Simulation summary

crystal, space group, system, theory, remark, result
trivanadium silicide, "Pm-3n, no. 223", "randomly distributed substitutional V on Si sites, concentration 25% on the silicon sublattice, 6.2 per 100 sites overall", DFT (PBEsol), -, "electronic density of states at the Fermi energy, N(EF) 1.3 states/(eV atom)"
Os, P63/mmc, "free-standing 0.65 nm thick (0001) film, 3 atomic layers, with 7.7 F atoms/nm² adsorbed in an ordered layer on the top face", PBEsol on rescaled r2SCAN geometries, -, N(EF) per atom of the conductor 0.577 states/(eV atom)
aluminium, "Fm-3m, no. 225", "randomly distributed substitutional Ar on Al sites, defect-to-lattice-site ratio 2.9:100", r2SCAN on PBEsol geometries, many defects may have changed form on relaxing, "electronic density of states at the Fermi energy, N(EF) 0.39 states/(eV atom)"
nickel monosilicide, "Pnma, no. 62", "randomly distributed substitutional Ru on Ni sites, concentration 24% on the nickel sublattice, 12.0 per 100 sites overall", DFT (PBEsol), "a cell changed shape, which a film might not allow", "electronic density of states at the Fermi energy, N(EF) 0.30 states/(eV atom)"